RbHoCdSe3 (#63) by r2SCAN+rVV10 → E_form -1.6 eV/atom
BaSrMn2O5 (#55) by r2SCAN+U → E_form -2.6 eV/atom
Na3GaO3 (#14) by r²SCAN → E_form -1.8 eV/atom
cubic cadmium peroxide by HSE → E_form -0.5 eV/atom